Computed values

formula & case & method & remark & result \\
\hline
bond-breaking step that turns adsorbed CH$_3$NCH$_2$CH$_2$N into adsorbed CH$_2$NCH$_2$CH$_2$N plus hydrogen adatom on Al/Ni-terminated NiAl(110) & - & rev-vdW-DF2 & this method missed its lab check & activation barrier relative to the adsorbed reactant 1.12 eV \\
Al–I bond cleavage in Al(acac)I* giving Al(acac)* + I* on IrAl(110) with Al/Ir termination & acac: acetylacetonate & rev-vdW-DF2 & this method missed its lab check; DFT didn't follow the whole path & activation barrier relative to the adsorbed reactant 0.16 eV \\
reaction Rh(acac)(cod)* → Rh(CH3C(O)CHC(CH2)O)(cod)* + H* on Rh(111) precovered with 5.1 H per nm² & 1.57 nm² cell, acac: acetylacetonate, cod: 1,5-cyclooctadiene & r2SCAN+rVV10//rev-vdW-DF2 & the same calculation in rev-vdW-DF2 missed its lab check on clean surfaces' barriers; the slab's lower magnetic state isn't used & activation barrier relative to the adsorbed reactant 0.40 eV; ΔE$_{TS}$ relative to the clean surface (gas-phase reference for both) 0.09 eV \\
Ta(NH$_2$)Cl$_4$* dissociation to Ta(NH$_2$)Cl$_3$* + Cl* over ε-TaN(10-11) with N termination & - & r2SCAN+rVV10//rev-vdW-DF2 & the same calculation in rev-vdW-DF2 missed its lab check; a bond is so stretched that an adsorbate may be little more than its pieces & activation barrier relative to the adsorbed reactant 0.05 eV \\